Q: What does DFT-HSE06 give for B$_{7}$AlAs$_{2}$Sb$_{6}$ [Pm]?
A: The theoretical band gap is 0.5 eV.